First-principles data

Crystal & Symmetry & Case & Method & Remark & Result \\
\hline
L12 Ni3Ge & Pm-3m & -4.5% biaxial strain parallel to (111) & DFT-PBEsol & doubtful: the average over energy may be far from the value at the Fermi level itself, and can even change the other way & DOS within ~0.2 eV of E_F 0.524 states/eV per atom \\
In2Na6As3P & Cm & - & DFT-PBEsol & - & lowest optical phonon frequency at Γ (imaginary shown as negative) 12.28 1/cm \\